At the HSE06 level, Gd1 Te1 (Fm-3m) shows a computed VBM–CBM gap of 0.0 eV. In the lab, Gd1 Te1 (Fm-3m) shows a band gap of 0 eV (cubic, metallic, no gap).